TaNbN$_2$ in Amm2, under uniaxial strain of +0.5% in the [100] direction
functional: r2SCAN
lattice constant a: 5.640 Å
lattice constant b: 2.958 Å
lattice constant c: 15.37 Å
density: 11.73 g/cm³
mean distance to the nearest neighbour: 2.203 Å
shortest distance from N to its first shell of neighbours: 2.192 Å

CoPdSi4 in P4/mmm
functional: PET-OMat-S (machine-learned potential)
shear modulus (Hill average): 43.04 GPa
Young's modulus (Hill average): 116.5 GPa
elastic constant C11: 206.1 GPa
elastic constant C12: 81.47 GPa
elastic constant C13: 111.4 GPa
elastic constant C33: 171.3 GPa